Computed values

Calculations on Sn at the (10-11)[1-210] symmetric tilt grain boundary in hcp Ru (one solute atom per 0.66 nm²) with r2SCAN meta-GGA (remark: not checked against measurements) yield a free-surface segregation energy from a substitutional site in bulk Ru (negative if bound) (solute left where the cleavage finds it) of -2.27 eV.